Calculated properties

* BiCdO₂Cl [P2₁/m], hole-type charge carriers: r2SCAN+SOC Seebeck coefficient α for a doping density of 1e+18/cm³ at 300 K 661 μV/K, Seebeck coefficient α for a doping density of 1e+19/cm³ at 300 K 464 μV/K, Seebeck coefficient α for a doping density of 1e+20/cm³ at 300 K 272 μV/K, Seebeck coefficient α for a doping density of 1e+21/cm³ at 300 K 116 μV/K